Task: estimate the r²SCAN result for tetragonal SnRuSc2 (P4/mmm, no. 123).
Answer: ε1 at 633 nm -0.81 and imaginary part of the dielectric function at 633 nm 23

Q: What does r²SCAN give for Ca3LaAu2 (Pmc21)?
A: The ε1 at 633 nm is -8.7 and the imaginary part of the dielectric function at 633 nm is 12.